First-principles data

PBEsol on HSE06 bands with spin–orbit coupling gives MgGeN2 (R-3m, rhombohedral) (+3% biaxial strain in the (0001) plane) an electron mobility at 300 K (mean over directions) of 301.3 cm²/(V s), an electron mobility at 300 K (in the strained plane, on average) of 346.7 cm²/(V s), an electron mobility at 300 K (normal to the strained plane) of 210.4 cm²/(V s), a hole mobility at 300 K (mean over directions) of 34.96 cm²/(V s), a hole mobility at 300 K (in the strained plane, on average) of 6.922 cm²/(V s) and a hole mobility at 300 K (normal to the strained plane) of 91.03 cm²/(V s).
PBEsol on HSE06 bands with spin–orbit coupling predicts that ZnGeN2 (R-3m, rhombohedral) (+2.4% biaxial strain in the (0001) plane) (remark: doubtful) has an electron mobility at 300 K (mean over directions) of 152.7 cm²/(V s), an electron mobility at 300 K (in the strained plane, on average) of 167.9 cm²/(V s), an electron mobility at 300 K (normal to the strained plane) of 122.3 cm²/(V s), a hole mobility at 300 K (mean over directions) of 55.54 cm²/(V s), a hole mobility at 300 K (in the strained plane, on average) of 46.42 cm²/(V s) and a hole mobility at 300 K (normal to the strained plane) of 73.77 cm²/(V s). Measurements on ZnGeN2 (phase not stated) find an electron mobility of 17 cm²/(V s) (highest obtained, unintentionally n-type, defective film on sapphire).